At the r2SCAN on HSE06 geometries level, a nearest-neighbor Cl_C–Hᵢ pair in 4H-silicon carbide (4H polytype, charge -1, spin 1/2, on the hexagonal site of C, about C1 symmetry, nucleus: Cl with 3 Si at 2.15 to 2.47 Å, part of the defect, 2.47 Å from the atom with the most spin) shows an eQV_zz/h for ³⁵Cl of -18.4 MHz and a net unpaired spin inside the atomic Voronoi polyhedron of 0.019 electrons.